CaSO4 (Cmcm): calculated and measured properties

### Cohesive energy
| source | value | notes |
|---|---|---|
| r2SCAN | 5.09 eV/atom | calculated |
| PBE | 5.07 eV/atom | calculated |
| measured | 2887.8 kJ/mol, or 4.9883 eV per atom | 298 K, standard enthalpy of atomisation |

### Transverse speed of sound
| source | value | notes |
|---|---|---|
| PBEsol | 3.117 km/s | calculated |
| measured | 3.37 km/s | anhydrite, isotropic polycrystalline average |